First-principles data

Mg14TiZn (P-6m2, No. 187) by DFT-r2SCAN => closest Mg–Zn contact distance 3.04 Å, Mg–Mg nearest-neighbor distance 3.05 Å, closest Mg–Ti contact distance 3.09 Å
AgBi(CO3)2 (C2/c) by DFT-r2SCAN => closest C–O contact distance 1.25 Å, closest Ag–O contact distance 2.23 Å, closest Bi–O contact distance 2.37 Å